First-principles data

Nb4Co4Sn3Pb (space group P-43m), neutral Nb vacancy (site 1 of 2), 24-atom cell by PBEsol → average outward movement of the atoms coordinating the defect site 0.024 Å, displacement d_max of the most displaced host atom 0.028 Å
rhombohedral InGa₂AlO₆ (space group R3), neutral missing In atom, 40-atom supercell by PBE → average outward movement of the atoms coordinating the defect site 0.114 Å, displacement d_max of the most displaced host atom 0.214 Å
Al3PAsSb (space group Cm), neutral P-on-Sb antisite, 36-atom cell by PBEsol → average outward movement of the atoms coordinating the defect site -0.206 Å, displacement d_max of the most displaced host atom 0.224 Å
monoclinic tungstia (space group P2₁/c), neutral missing O atom (site 1 of 6), 32-atom supercell by PBEsol (remark: doubtful: the result may have an error that comes from the set-up or the analysis) → average outward movement of the atoms coordinating the defect site 0.306 Å
GeSi5N8 (space group Pm), neutral Ge-on-Si antisite (site 2 of 5), 28-atom cell by LDA → average outward movement of the atoms coordinating the defect site 0.074 Å, displacement d_max of the most displaced host atom 0.085 Å
orthorhombic TaW₂MoSe₈ (space group Pmm2), neutral Ta on the W site (site 1 of 2), 24-atom supercell by PBE+D3(BJ) → average outward movement of the atoms coordinating the defect site 0.029 Å, displacement d_max of the most displaced host atom 0.056 Å
hexagonal TaNb₂N₃ (space group P-6m2), neutral missing Ta atom, 24-atom supercell by PBEsol → average outward movement of the atoms coordinating the defect site 0.084 Å, displacement d_max of the most displaced host atom 0.111 Å
triclinic InAl₂Sb₃ (space group P1), neutral missing In atom (site 1 of 2), 24-atom supercell by r2SCAN → average outward movement of the atoms coordinating the defect site -0.192 Å, displacement d_max of the most displaced host atom 0.261 Å
SiGe (space group Pm), neutral Si-on-Ge antisite (site 1 of 4), 32-atom cell by PBE → average outward movement of the atoms coordinating the defect site -0.043 Å, displacement d_max of the most displaced host atom 0.044 Å
Ru2Al3 (space group I4/mmm), neutral Al vacancy (next to 9 Al and 5 Ru), 25-atom cell by r2SCAN → average outward movement of the atoms coordinating the defect site -0.031 Å, displacement d_max of the most displaced host atom 0.203 Å
cubic AlIn₃P₄ (space group P-43m), neutral missing Al atom, 32-atom supercell by PBE → average outward movement of the atoms coordinating the defect site -0.065 Å, displacement d_max of the most displaced host atom 0.065 Å
hexagonal TaTiAl₆ (space group P-6m2), neutral Ta on the Al site (site 1 of 2), 24-atom supercell by PBEsol → average outward movement of the atoms coordinating the defect site 0.002 Å, displacement d_max of the most displaced host atom 0.101 Å